triclinic K2GeO2 in P-1; r2SCAN shifted to the HSE06 gap; n(589 nm) at 53° from the b axis 1.84; refractive index for 589 nm light polarised at an angle of 49° to the a-axis 1.86; n(589 nm) at 38° from the b axis 1.93
tetragonal Ti10MnSb5 in I422; r²SCAN (remark: metallic, and in good metals electrons carry most of the heat); ratio of bulk modulus to shear modulus 1.82; longitudinal wave speed c_L 5.62 km s⁻¹; transverse sound velocity 3.16 km s⁻¹; Debye velocity 3.52 km s⁻¹; Debye temperature (Θ_D) 399 K; minimum lattice contribution to the thermal conductivity 0.96 W/(m·K)
hexagonal SrCu3Ag2 in P6/mmm; r²SCAN; Cu–Ag nearest-neighbor distance 2.65 angstrom; Sr–Ag nearest-neighbor distance 3.12 angstrom
tetragonal CoPd12Sn3 in P4/mmm; r²SCAN; ω_p 2.94 eV; square root of the mean-square Fermi velocity 3.47 ×10⁵ m/s; figure of merit ρ_0λ 23.3 ×10⁻¹⁶ Ω m²; smallest intraband plasma frequency 2.27 eV; Drude plasma energy (maximum over directions) 3.23 eV; resistivity–mean free path product along the best axis 19.5 ×10⁻¹⁶ Ω m²
rhombohedral Sm2H4S in R-3m; r²SCAN; mean net atomic charge of Sm from Bader analysis 1.89 e; mean net atomic charge of H from Bader analysis -0.62 e; mean net atomic charge of S from Bader analysis -1.30 e
monoclinic RbO3 in P21; r²SCAN; first-order pressure coefficient of the electronic gap -40.5 meV/GPa; calculated change in band gap per unit volumetric strain 0.71 eV; calculated slope of the minimum direct gap vs. ln(V/V_0) 0.32 eV; logarithmic volume derivative of the magnetic moment 0.07; bulk modulus B 17.5 GPa
tetragonal Cu2AgAu in P4/mmm; r²SCAN; DOS at the Fermi level (SOC included) 0.28 per eV per atom
K4Pa3SnO12 in Im-3m; r²SCAN; color coordinate L* 35; CIELAB red-green coordinate a* -2; CIE 1976 b* coordinate -5; CIELAB chroma 5
monoclinic Y3Ga4Ge2 in C2/m; r²SCAN; mean net atomic charge of Y from Bader analysis 1.61 e; mean net atomic charge of Ga from Bader analysis -0.65 e; mean net atomic charge of Ge from Bader analysis -1.12 e
monoclinic SrPb5S6 in C2/m; r2SCAN+rVV10; principal component of the electric field gradient at the strontium site 0.049 ×10²¹ V/m²; quadrupole asymmetry parameter for strontium 0.82; size of the Sr NMR quadrupolar coupling C_Q 0.362 MHz; highest NQR transition frequency for Sr 0.057 MHz
orthorhombic AlIrO4 in Cmmm; r²SCAN; color coordinate L* 57; CIELAB red-green coordinate a* -5; CIE 1976 b* coordinate -5; CIELAB chroma 7
orthorhombic Fe5Ni6Zn in Immm; r²SCAN; mean net atomic charge of Fe from Bader analysis 0.35 e; mean net atomic charge of Ni from Bader analysis -0.32 e; mean net atomic charge of Zn from Bader analysis 0.16 e
RbAgRhCl6 in P312; r2SCAN+rVV10; silver site moment 0.31 μ_B; rhodium site moment 0.16 μ_B; chlorine site moment 0.07 μ_B
tetragonal La2Pt4Ge3Bi in P-4m2; r²SCAN; DOS at the Fermi level (SOC included) 0.57 per eV per atom
orthorhombic Ga4BiAs3 in Amm2; r2SCAN+rVV10; solar absorptivity of the opaque material 61 %; visible light transmission (VLT) through a 10 nm film 32 %; bandwidth of hyperbolic dispersion 0.00 eV; mean imaginary dielectric constant ε₂ due to interband transitions at wavelengths of 800 to 2500 nm 2.6
monoclinic KNa2VF6 in P21/c; r2SCAN+U; V/N 14 Å³/atom
monoclinic C10H10N2S6Zn in C2/c; HSE06; calculated band gap 3.3 eV
tetragonal ordered Sr0.5Ca0.5Zn in P4/mmm; r²SCAN; λ at the reflectance dip 670 nm; dip reflectivity R_dip 52 %
tetragonal Sr5Zn2Bi in I4/mcm; r²SCAN; Sr 4d PDOS at E_F (states/eV/Sr atom) 0.77; Zn 3d PDOS at E_F (states/eV/Zn atom) 0.007; Bi 6s PDOS at E_F (states/eV/Bi atom) 0.010; Bi 6p PDOS at E_F (states/eV/Bi atom) 0.16
MgGaBi in F-43m; HSE06; calculated band gap 0.4 eV
monoclinic K2CuPt2O6 in C2/m; HSE06; calculated band gap 3.4 eV
orthorhombic RbMgFeF6 in Imma; r2SCAN+U shifted to the HSE06 gap; long-wavelength limit of the optical refractive index n_∞ 1.44; electronic dielectric constant 2.07; refractive index n (λ = 589 nm) 1.45; optical birefringence (λ → ∞) 0.010; Δn(589 nm) 0.010; Abbe number V_d 55
orthorhombic TiMoBi in Cmcm; r2SCAN+rVV10; product of resistivity and electron mean free path along the least favourable axis 186 ×10⁻¹⁶ Ω m²; current spin polarization -18 %
cubic Cs2RbFeCl6 in Fm-3m; r2SCAN+U+rVV10; ΔE_f -1.8 eV per atom
orthorhombic Th2O(PO4)2 in Cmce; r²SCAN; average volume of thorium atoms by Bader partitioning 18.3 Å^3; average volume of phosphorus atoms by Bader partitioning 2.8 Å^3; average volume of oxygen atoms by Bader partitioning 17.7 Å^3
monoclinic Ca2ZnFeSi4O12 in C2; r2SCAN+U; bulk modulus 117 GPa
tetragonal Y2Au3Zn4Ga in P-4m2; r²SCAN; V/N 19 Å³/atom
orthorhombic CsAgCu2I4 in I222; r2SCAN+rVV10; Cs 5p electron count per atom (filled states) 6.0; centre of gravity of the occupied Cs 5p states with respect to the top of the valence band -8.06 eV; Ag 4d electron count per atom (filled states) 9.9; centre of gravity of the occupied Ag 4d states with respect to the top of the valence band -3.11 eV; Cu 3d electron count per atom (filled states) 9.8; centre of gravity of the occupied Cu 3d states with respect to the top of the valence band -1.29 eV
tetragonal ordered Mg1.5Zn0.5Ag in P4/mmm; r²SCAN (remark: metallic, and in good metals electrons carry most of the heat); electron thermal conductivity k_e at room temperature (WF law) 120 W/(m·K); ratio of bulk modulus to shear modulus 2.24; longitudinal wave speed c_L 4.38 km s⁻¹; transverse sound velocity 2.32 km s⁻¹; Debye velocity 2.59 km s⁻¹; Debye temperature (Θ_D) 295 K; minimum lattice contribution to the thermal conductivity 0.74 W/(m·K)
monoclinic C36H42Cr in C2; HSE06; calculated band gap 3.0 eV
fluorite EuF2; r²SCAN; shear modulus G 32.9 GPa; Young modulus 86.4 GPa; ν 0.31; mass density 6.44 g/cm³; bulk modulus B 77.1 GPa; universal elastic anisotropy index 0.01 [experimental value: shear modulus = 30.81 GPa (fluorite, 300 K, Hill average, ultrasonic pulse), Poisson's ratio = 0.294 (fluorite, 300 K, Hill average, ultrasonic pulse), density = 6.5 g/cm³ (cubic), bulk modulus = 64.4 GPa (fluorite, 300 K, adiabatic, ultrasonic pulse)]
rhombohedral HgMnTe2 in R3m; r2SCAN+rVV10; reflectance (λ = 450 nm) 44 %; reflectance (λ = 550 nm) 42 %; reflectance (λ = 633 nm) 47 %; reflectance (λ = 650 nm) 48 %